| Crystal | Symmetry | Case | Theory | Result |
|---|---|---|---|---|
| SrSnAs2 | C2/c | - | r2SCAN+rVV10 | bulk modulus 41 GPa |
| HgBe7Te8 | F-43m | H at an interstitial site | the study of a defect (r2SCAN+rVV10, against HSE06's band edges) | defect's formation energy in mid-gap, under the growth that favours it 1.77 eV |
| TaOBr3 | C2/m | - | r2SCAN+rVV10 | bulk modulus 26 GPa |
| La2As3S | P21/m | - | r2SCAN | energy of formation -1.45 eV per atom |